transition-state theory on optB88-vdW//r²SCAN+rVV10 (no better than guessing on published processes) predicts that the initial uptake of MoF6 with no inhibitor on bare Mo(110) versus hydroxylated hexagonal La2O3(0001), with 10.0 OH per nm² (gas-phase precursor at a pressure of 10 Pa) (remark: r2SCAN+rVV10 missed its lab check on sticking probabilities; first steps on ideal surfaces, not a film's selectivity; the slab has a lower form; this approach missed its lab check on selectivity; uptake on La2O3 may be too high; uptake on Mo(110) may be too high) has a log10 of the uptake rate ratio of Mo(110) to La2O3 at 250 °C of 0.0, a log10 of the uptake rate ratio of Mo(110) to La2O3 at 400 °C of 0.0 and a log10 of the uptake rate ratio of Mo(110) to La2O3 at 550 °C of 0.0.